DFT results

## monoclinic AlNbO4 in C2/m, Zr substituting for Al, 1 in 6
HSE06 hybrid DFT results
calculated max. energy gap near EF: 3.710 eV
calculated E_LUMO − E_HOMO: 1.282 eV
net spin magnetisation per cell: 1 μ_B
largest on-site spin moment: 0.399 μ_B

## rhombohedral tantalum niobium selenide (TaNb3Se8) in R3m
TM results
remark: doubtful: it includes the strain energy of another functional's geometry
E_mix (ref. TaSe2 and NbSe2, both R3m): -0.553 meV atom⁻¹